polar orthorhombic (Pca21) HfO₂ with Sb on 18.8% of the cation sites and compensating vacancies on 4.69% of the O sites, stress-free, one quasi-random Hf26Sb6O61 cell; r²SCAN+rVV10; Q_Bader(Sb), mean: 1.99 e; Q_Bader(Hf), mean: 2.72 e; Q_Bader(O), mean: -1.36 e
antipolar orthorhombic (Pbca) ZrO₂ doped with 12.5 cat.% Sb, charge-compensated by oxygen vacancies on 3.12% of the O sites, stress-free, one quasi-random Zr28Sb4O62 cell; r²SCAN+rVV10; Q_Bader(Sb), mean: 2.01 e; Q_Bader(Zr), mean: 2.68 e; Q_Bader(O), mean: -1.34 e